Task: estimate the SevenNet-0 (machine-learned potential) result for ZnIn2SeS3 (Cm).
Answer: lowest optical phonon at the zone centre (negative if imaginary) 65.44 cm⁻¹

Q: What does WC give for HfPd (Pmma)?
A: The density of states within about 0.2 eV of the Fermi level is 0.887 states/eV per atom and the mean Fermi velocity is 3.928 10⁵ m/s.

Q: What does PET-OMat-S (machine-learned potential) give for HgCdS2 (P3m1) (-1.2% biaxial strain in the (0001) plane)?
A: The energy relative to the unstrained cell is 2.088 meV/atom and the mean in-plane stress, positive in tension is -1.054 GPa.

Q: What does GGA-PBEsol give for Zn2Mg2S3Te (Cmmm)?
A: The bulk modulus is 76 GPa.